Crystal, Space group, System, Functional, Remark, Surface energy [J/m2]
rhombohedral ordered Sn₀.₂₅Ge₀.₇₅, #148, "(112̄0) slab, 10.3-Å-thick slab", r2SCAN+rVV10, doubtful: it includes the strain energy of another functional's geometry, 0.84
Rh3Pd, P4/mmm, "(110) surface, 3.8 Å film", HISS, doubtful: it includes the strain energy of another functional's geometry, 2.35
orthorhombic Cd₂ZnSeTe₂, #36, "(100) slab, 19.8-Å-thick slab", Stillinger-Weber (force field), -, 0.63
SrCo2GeP, I4mm, "(100) surface, 5.7 Å film", r2SCAN+rVV10, doubtful: it includes the strain energy of another functional's geometry, 1.69